Simulation summary

At the r²SCAN+SOC level, AlIrTcTa(1 1 0) (space group F-43m, #216) (8.7 Å thick) shows a N(E) within ~0.2 eV of E_F of 0.519 states/eV per atom.

At the r²SCAN+D3(BJ) level, a neutral iodine monovacancy in VCsI3 (space group P63/mmc, #194) (30-atom supercell) (remark: not the ground state) shows a total spin magnetic moment of the cell of 19 μB and a highest spin moment of any atom of 3.001 μB.

According to DFT-HSE06, a neutral copper monovacancy (site 1 of 4) in Cu9AuPt2 (space group P4/mmm, #123) (48-atom cell, chemical potentials of the pure elements) (remark: doubtful: it includes the strain energy of another functional's geometry) has an E_form of 0.9 eV.

According to DFT-r2SCAN, tantalum on the yttrium site in YB2C2 (space group I4/mcm, #140) (1 in every 8 substituted) has a N(E) within ~0.4 eV of E_F of 0.157 states/eV per atom.